DFT results

Task: estimate the r²SCAN+rVV10 result for MeCHO adsorbed on Mo(110), with half a layer of O in threefold hollows (2×1) (molecularly adsorbed at 0.89 per nm²).
Answer: shortest bond from adsorbate C to surface Mo 2.36 Å, shortest bond from adsorbate O to surface Mo 2.06 Å, largest change in d(C–O) from the free to the adsorbed molecule 0.195 Å, largest change in d(C–H) from the free to the adsorbed molecule -0.010 Å and largest C-C bond length change, adsorbed minus free molecule 0.010 Å